Calculated properties

Task: estimate the PBEsol result for a Ta atom occupying an Al lattice site (Ta_Al) in B3 AlP (charge state 0, 2 unpaired spins).
Answer: Ta–P distance to the 4 nearest P neighbors 2.42 angstrom and force constant k of the Ta–P stretch (4 nearest P atoms) 10.0 eV/Å²